We ran r2SCAN on PtIrLa3 (C2/m) and found that its modulus of elasticity in shear is 17.7 GPa, its Young's modulus E is 48.1 GPa, its transverse contraction ratio is 0.36, its mass density is 8.59 g/cm^3, its bulk modulus B is 54.6 GPa and its universal anisotropy factor AU is 0.36. We ran r2SCAN on Al2Pt2CoCrTi2 (P-4m2) and found that its modulus of elasticity in shear is 96.1 GPa, its Young's modulus E is 246 GPa, its transverse contraction ratio is 0.28, its mass density is 9.69 g/cm^3, its bulk modulus B is 188 GPa and its universal anisotropy factor AU is 0.38. We ran r2SCAN+rVV10 on BaAl2S4 (Cccm) and found that its modulus of elasticity in shear is 22.0 GPa, its Young's modulus E is 55.5 GPa, its transverse contraction ratio is 0.26, its mass density is 3.00 g/cm^3, its bulk modulus B is 37.5 GPa and its universal anisotropy factor AU is 0.58. We ran r2SCAN on Sn4Pd2Ir (R-3m) and found that its modulus of elasticity in shear is 38.9 GPa, its Young's modulus E is 105 GPa, its transverse contraction ratio is 0.35, its mass density is 9.95 g/cm^3, its bulk modulus B is 113 GPa and its universal anisotropy factor AU is 0.55. When AuYO2 (R-3m) is calculated with r2SCAN, the modulus of elasticity in shear is 28.4 GPa, the Young's modulus E is 79.1 GPa, the transverse contraction ratio is 0.39, the mass density is 8.00 g/cm^3, the bulk modulus B is 120 GPa and the universal anisotropy factor AU is 7.3. When Zr6CoGe2 (P-62m) is calculated with r2SCAN, the modulus of elasticity in shear is 52.4 GPa, the Young's modulus E is 138 GPa, the transverse contraction ratio is 0.31, the mass density is 7.08 g/cm^3, the bulk modulus B is 122 GPa and the universal anisotropy factor AU is 1.0. When C4H14N2O11S2U (C2/c) is calculated with r2SCAN+rVV10, the modulus of elasticity in shear is 13.7 GPa, the Young's modulus E is 36.6 GPa, the transverse contraction ratio is 0.34, the mass density is 3.02 g/cm^3, the bulk modulus B is 33.7 GPa and the universal anisotropy factor AU is 2.2. We ran r2SCAN on Ru5Sc6 (Immm) and found that its modulus of elasticity in shear is 37.1 GPa, its Young's modulus E is 101 GPa, its transverse contraction ratio is 0.36, its mass density is 6.62 g/cm^3, its bulk modulus B is 122 GPa and its universal anisotropy factor AU is 2.3. We ran r2SCAN on InAuEu (Pnma) and found that its modulus of elasticity in shear is 20.9 GPa, its Young's modulus E is 56.6 GPa, its transverse contraction ratio is 0.35, its mass density is 10.2 g/cm^3, its bulk modulus B is 62.6 GPa and its universal anisotropy factor AU is 0.83. We ran r2SCAN on ZrPdSb (Pnma) and found that its modulus of elasticity in shear is 34.2 GPa, its Young's modulus E is 94.9 GPa, its transverse contraction ratio is 0.39, its mass density is 8.97 g/cm^3, its bulk modulus B is 138 GPa and its universal anisotropy factor AU is 0.92. We ran r2SCAN on Ga2MnNb (P4/mmm) and found that its modulus of elasticity in shear is 72.7 GPa, its Young's modulus E is 184 GPa, its transverse contraction ratio is 0.27, its mass density is 7.76 g/cm^3, its bulk modulus B is 132 GPa and its universal anisotropy factor AU is 0.53. When CaVP2O8 (C2/m) is calculated with r2SCAN+U, the modulus of elasticity in shear is 58.2 GPa, the Young's modulus E is 141 GPa, the transverse contraction ratio is 0.21, the mass density is 3.26 g/cm^3, the bulk modulus B is 73.4 GPa and the universal anisotropy factor AU is 0.82.